First-principles data

With AM05, we obtain for orthorhombic In1 Ni3 Pd3 Sn1 in Pmm2 a net moment of 0.2 μB per atom.
With DFT-PBEsol, we obtain for orthorhombic Ba1 Bi1 Mn1 Pb1 in Imm2 a net moment of 0.0 μB per atom.
With DFT (LDA), we obtain for orthorhombic Al1 Ga1 Mn2 in Pmmm (spins alternating (001) planes) a net moment of 0.0 μB per atom.
Calculations on CoMnAs2 in Pmn21 (at 4 GPa) with DFT (LDA) yield a net moment of 0.3 μB per atom.
With LDA (VWN), we obtain for hexagonal Co5 Pd1 in P-6m2 a net moment of 1.4 μB per atom.
Calculations on orthorhombic Fe5 Pt2 Ru1 in Cmmm (+2.25% shear strain between [100] and [010]) with WC yield a net moment of 1.6 μB per atom.
Calculations on Fe2CoPtNi4 in Pmmm with optB88-vdW yield a net moment of 1.3 μB per atom.
With DFT-r2SCAN, we obtain for orthorhombic Co1 Cs2 O4 Si1 in Cmc21 a net moment of 0.0 μB per atom.
Calculations on tetragonal Co1 F2 in P42/mnm (+1.6% biaxial strain in the (001) plane) with DFT-PBEsol yield a net moment of 1.0 μB per atom.
With DFT-PBE, we obtain for cubic Al3 Fe2 Si1 in Fd-3m a net moment of 0.0 μB per atom.
With PBE+D3(BJ), we obtain for hexagonal Mo1 Re1 S2 Se2 in P-6m2 a net moment of 0.1 μB per atom.
Calculations on tetragonal Br5 Co1 Cs3 in I4/mcm with rSCAN yield a net moment of 0.3 μB per atom.